amorphous InGaZnO4 of low density (5.53 g/cm³), In atom (with a share of the trapped electrons; neighbours O at 2.18, 2.20, 2.22 and 2.25 Å; nearest metal In at 2.80 Å; 2.76 Å from the defect) at interstitial H (charge -1; as a hydroxyl; nearest metals Ga at 2.4 Å, In at 2.6 Å, In at 2.8 Å, Ga at 2.8 Å and In at 2.8 Å) by DFT-r2SCAN (remark: such values missed their lab check, which had only other elements; a learned potential made the glass; the structure isn't a minimum in HSE06; metals trap two of the electrons, and in HSE06 such forms are almost never as stable as charge +1; includes a lasting rearrangement of the glass) -> quadrupole coupling C_Q of ¹¹⁵In -183 MHz, field-gradient asymmetry η 0.51
SiH3 adsorbate on the Si termination of CoSi2(111) with an existing PF3 adlayer (1.8 PF3 nm⁻²), 1.12 nm² cell by r²SCAN+rVV10//rev-vdW-DF2 (remark: the same calculation in rev-vdW-DF2 missed its lab check on clean surfaces) -> formation energy (against SiH4(g) and H2(g)) -1.00 eV, change in adsorption energy from the clean surface (positive if weaker) 0.01 eV
interstitial H near the Si0.75Ge0.25/Si(001) interface, with the Si0.75Ge0.25 pseudomorphic, 1.3 Å into the Si from interface 1, bonded to 2 Si at charge +1, bonded to 1 Si at charge -1 by DFT-HSE06 (remark: one site in one model; this method missed its lab check) -> isotropic Si-29 hyperfine coupling of the atom with the most spin (charge state 0) -122.3 MHz
product complex of the gas-phase protolysis InCp + HCOOH → In(HCOO) + CpH, singlet by ωB97X-D3(BJ) -> H-C distance (bond that the reaction forms) 1.11 Å, H-C Mayer bond order (bond that the reaction forms) 0.92
Ru(cymene)(chd) adsorbed on Ru(0001), chd: 1,3-cyclohexadiene, cymene: p-cymene by rev-vdW-DF2 (remark: this method missed its lab check on binding energies) -> harmonic free energy of adsorption at 10 Pa (200 °C) -0.48 eV, harmonic free energy of adsorption at 10 Pa (300 °C) -0.18 eV, harmonic free energy of adsorption at 10 Pa (400 °C) 0.11 eV
SiH3SiH2SiH2* dissociation to SiH3SiH2* + SiH2* over the Ru/Si-terminated CsCl-type RuSi(110) slab by harmonic transition-state theory on r²SCAN+rVV10//rev-vdW-DF2 (remark: the same calculation in rev-vdW-DF2 missed its lab check on barriers; a bond is so stretched that an adsorbate may be little more than its pieces; the barrier may be too low, as DFT didn't follow the whole path) -> log10 of the backward rate constant in s⁻¹ (300 °C, per site at unit coverages) 6.7
polar orthorhombic (Pca21) HfO2 with Ca on 3.12% of the cation sites and compensating vacancies on 1.56% of the O sites, (001) film at -1% biaxial strain, one quasi-random Hf31CaO63 cell, uniform polarization reversal with oxygen crossing the cation planes, through Pbcm by HSE06 on r²SCAN+rVV10 geometries -> calculated band gap (at the transition state) 4.83 eV
monoclinic HfO2 (P21/c), F on O's site next to interstitial H, charge +1, spin 1/2, on the O site with 3 Hf at a mean 2.08 Å, about C1 symmetry, nucleus: Hf with 7 O at 2.10 to 2.23 Å and 1 H at 2.34 Å, with the most spin by r²SCAN on HSE06 geometries (remark: hardly checked against measurements for such a metal; this charge is never the stable one; the orbital term is left out, and may be large; the isotropic part lacks core polarization) -> isotropic ¹⁷⁷Hf hyperfine coupling a -11.7 MHz, axial ¹⁷⁷Hf hyperfine coupling b (A∥ = a + 2b) 5.49 MHz
Ga-As bond breaking by H3PO4(aq) in GaAs modeled as a Ga(OH)2(H2O)-AsH2 cluster, 6 further explicit waters, etchant at 1 mol/L, a path on which the metal first binds the new group by LC-ωPBE-D3(BJ)/SMD//B3LYP-D4 (remark: this method missed its lab check; in ωB97M-V/SMD it lies below a neighboring minimum, so is no barrier from that side; the vibrations don't confirm a saddle; includes the metal's uptake of water; the metal may hold too few waters) -> Gibbs energy of the third transition state relative to the separated reactants (Ga-As breaks, 25 °C) -23.9 kJ/mol
gas-phase reaction e + YO → O⁺ + Y + 2e by CCSD(T)//ωB97X-D3(BJ) (remark: not checked against measurements; an atom's spin-orbit lowering may be too small) -> thermochemical threshold energy at 0 K 20.66 eV
Si–N bond-breaking reaction between H2F3⁻ and a cluster mimicking silicon nitride (Si(NH2)3-NH2) under aqueous conditions, 3 further explicit waters, etchant at 1 mol/L, associative path by r²SCAN-D4/SMD//B3LYP-D4 (remark: this method missed its lab check) -> Gibbs energy of the reactant complex relative to the separated reactants (25 °C) -17.0 kJ/mol, Gibbs energy of the first transition state relative to the separated reactants (Si-F forms, 25 °C) 4.4 kJ/mol, Gibbs energy of the intermediate relative to the separated reactants (adduct, 25 °C) -52.4 kJ/mol, Gibbs energy of the second transition state relative to the separated reactants (Si-N breaks and H transfer, 25 °C) -28.4 kJ/mol, Gibbs energy of the product complex relative to the separated reactants (25 °C) -97.3 kJ/mol
bare RuAl(110) surface, surface Ru atom (bonded to 6 Al and 4 Ru, and to Si and Cl of the adsorbate; 0.2 Å above the adsorbate-free surface's top heavy atom; one of 2 alike) beside reacted Si2Cl6 (split into Cl3Si2 (on Ru) and 3 × Cl (on Al and Ru)), coverage 1.00 per nm² by r²SCAN ΔSCF on r²SCAN+rVV10 geometries (remark: its lab check passed, but had no case like this; other products may be lower) -> core-level Ru 3d5/2 binding-energy shift (relative to the substrate's own line) 0.38 eV, initial-state part of the Ru 3d5/2 shift (relative to the substrate's own line) 0.37 eV, final-state (screening) part of the Ru 3d5/2 shift (relative to the substrate's own line) 0.01 eV
gaseous GeH(vinyl), name: hydrido(vinyl)germanium by r²SCAN-D4//ωB97X-D3(BJ) (remark: not checked against measurements) -> vertical ionization energy 8.64 eV, adiabatic ionization energy (the cation is rearranged) 7.21 eV, vertical electron affinity 1.11 eV, adiabatic electron affinity 1.21 eV, anion vertical detachment energy 1.22 eV
hafnium adatom on molybdenum (110) by transition-state theory on RPBE with r²SCAN+rVV10's prefactor (remark: the same calculation in r2SCAN+rVV10 missed its lab check on barriers) -> rate per path of hopping in the easiest direction (25 °C) 2.7e+06 s⁻¹, rate per path of hopping in the easiest direction (100 °C) 3.7e+07 s⁻¹, rate per path of hopping in the easiest direction (250 °C) 7.3e+08 s⁻¹, rate per path of hopping in the easiest direction (400 °C) 3.8e+09 s⁻¹
am-Ga2O3, Ga atom (bonded to 5 O; 2.85 Å from the defect) at interstitial H (charge +1; as a hydroxyl; nearest metals Ga at 2.2 Å, Ga at 2.3 Å, Ga at 2.6 Å, Ga at 2.9 Å and Ga at 2.9 Å) by DFT-r2SCAN (remark: such values missed their lab check; a learned potential made the glass; includes a lasting rearrangement of the glass) -> quadrupole coupling C_Q of ⁷¹Ga -6.9 MHz, field-gradient asymmetry η 0.39
Si3N4 on GaN(1-100), Ga atom (bonded to 1 H at 1.59 Å and 3 N at 1.94 to 1.95 Å; 0.9 Å into the GaN from the interface) in a stack by DFT-HSE06 (remark: one small model of the interface) -> intrinsic-atomic-orbital (IAO) charge of Ga (ground state) 0.76 e
bare W(110), reaction CH3O3S* + H2 → MeSO3H + H* at a full inhibitor layer of methanesulfonic acid (bound by MeSO3H → CH3SO3* + ½ H2; 6.1 per nm²), 1.48 nm² cell by rev-vdW-DF2//r²SCAN+rVV10 (remark: r2SCAN+rVV10 missed its lab check on layers' densities and losses; a higher saddle may lie on the way) -> activation barrier (from the adsorbed state) 1.08 eV, transition-state energy (relative to the separated reactants) 1.00 eV
tetragonal (P42/nmc) ZrO2 doped with 3.12 at.% Ti (cation basis), stress-free, one quasi-random Zr31TiO64 cell by r²SCAN+rVV10 (remark: this method missed its lab check) -> energy relative to the polar Pca21 phase 21.1 meV per formula unit
aqueous [Ti(H2PO2)(OH)3(H2O)2], distorted octahedral, singlet, ligand bound by 1 O; ligand, in any protonation state: hypophosphite by B3LYP-D4/C-PCM with no outer waters -> bond length from Ti to the ligand's O 2.005 Å, shortest bond length from Ti to hydroxide 1.829 Å, longest bond length from Ti to hydroxide 1.843 Å, shortest bond length from Ti to water 2.230 Å, longest bond length from Ti to water 2.277 Å
cubic BAs (F-43m), Ga on B's site, neutral, 1e20 defects/cm³ by r²SCAN + T-matrix and Boltzmann transport (remark: this method missed its lab check) -> lattice thermal conductivity at 300 K (with only the defect's mass change) 244 W/(m K), lattice thermal conductivity at 300 K (with only the defect's force-constant change) 253 W/(m K)
wurtzite ZnO with 25% Be on the cation sublattice, stress-free, one quasi-random Zn36Be12O48 cell, single domain by r²SCAN+rVV10 (remark: not checked against measurements; functionals disagree widely) -> piezoelectric constant e33 1.13 C/m²
4H-SiC(0001), with one OH on each top Si atom, (dimethylamino)trimethylsilane adsorbed, 0.98 nm² cell by optB88-vdW//r²SCAN+rVV10 (remark: not checked against measurements; on the hexagonally stacked one of this polytype's two terraces) -> molecular adsorption energy (negative if bound) -0.77 eV
monoclinic HfO2(010) between TiN(001) electrodes with 7.5 more O per nm², O atom (bonded to 2 Ti at 1.76 to 2.13 Å and 1 Hf at 2.09 Å; 3.1 Å from the defect's centre; 2.0 Å into the monoclinic HfO2(010) from the electrode's outer plane) at Si on Hf's site (3.4 Å into the monoclinic HfO2(010) from the electrode's outer plane) in a stack by PBEsol ΔSCF on r²SCAN geometries (remark: atoms' shifts narrowly missed their lab check; one small model of the interface; the shift's zero is unsure by a few tenths of an eV) -> core-level O 1s binding-energy shift (relative to the mean line 3 to 5.5 Å from the metal in the monoclinic HfO2(010) without the defect) -0.72 eV, initial-state part of the O 1s shift (relative to the mean line 3 to 5.5 Å from the metal in the monoclinic HfO2(010) without the defect) 0.07 eV, final-state (screening) part of the O 1s shift (relative to the mean line 3 to 5.5 Å from the metal in the monoclinic HfO2(010) without the defect) -0.79 eV
the gas-phase dissociative electron attachment e⁻ + ReO(OH) → Re(OH)⁻ + O by ωB97M-V//ωB97X-D3(BJ) (remark: not checked against measurements) -> thermochemical threshold energy at 0 K 5.84 eV